Crystal; Space group; System; Functional; Calculated band gap [eV]
K2NaGeOF5; I4mm; +2.25% biaxial strain in the (110) plane; GW (G₀W₀@r2SCAN); 7.19
Au2PtTi3; P4/mmm; -; WC; 0.00
Sn2CoLa6; P-62m; (0001) biaxial strain, ε = -0.75%; v2-sregTM; 0.00
HgGaSbSe; R3m; on the lattice of HgGaSbTe; HSE06; 0.00
Pt2Mo; Immm; under an applied pressure of 4 GPa; HSE06; 0.00
ordered CaZn2S2.5Te0.5; P3; -; GLLB-SC; 3.23
Al4HgAs4S; R3m; constrained to the HgGa4As4S lattice; HSE06; 2.04
CuIF6; R-3; -; HSE06; 1.19